First-principles data

Q: What does DFT (LDA) give for SnGe$_{10}$Si [Pm, no. 6]?
A: The density of states within about 0.4 eV of the Fermi level is 0.059 states/eV per atom.

Task: estimate the DFT-PBE result for Sc substituting for Ca (next to 1 Bi, 8 Ca and 4 In) in Ca4InBi [P4mm] (1 in 16) (remark: doubtful).
Answer: density of states within about 0.4 eV of the Fermi level 0.780 states/eV per atom